Calculated properties

At the TASK on r2SCAN geometries level, heavily N-doped 4H-SiC (P6_3mc) with 2.78% substitution on the Si sublattice (1.3×10²¹ cm⁻³) (periodic array of neutral dopants, site beside 4 C (quasi-cubic), at the undoped r2SCAN lattice, site symmetry m, no spin-orbit coupling) (remark: not checked against measurements; another form is close in energy, and other methods may prefer it; the valence band edge is ill-defined) shows a calculated center of gravity of the majority-spin in-gap impurity band relative to the valence-band maximum of 1.04 eV, a calculated lower edge of the majority-spin in-gap impurity band relative to the VBM of 0.74 eV, a calculated upper edge of the majority-spin impurity band in the gap, measured from the valence band maximum of 1.25 eV, an occupancy of the majority-spin in-gap impurity band of 100 %, a weight of the majority-spin in-gap impurity states on the N site of 34 % and a fraction of the majority-spin in-gap impurity band localized on the nearest neighbors of N of 33 %.